| Compound | Case | Theory | Remark | out-of-plane electric field in the film (negative when opposite to the polarization) [MV/cm] |
|---|---|---|---|---|
| orthorhombic (Pca2_1) HfO2(001) ferroelectric capacitor with W(110) electrodes at zero bias | 8 cation planes thick, bcc W strained to fit the film, abrupt single-domain model, polarization counted from cubic fluorite, with 1/2 O added and 1/2 H added for each outermost cation at its top interface, polarized toward the top interface | LDA on r2SCAN+rVV10 geometries | not checked against measurements | 1.5 |